Calculated properties

compound & symmetry & case & method & energy above the competing phase assemblage at the GGA-PBEsol level [meV per atom] \\
\hline
ZrSiSb & P4/nmm & compare: mixture & PBEsol against the same mixture & -1 \\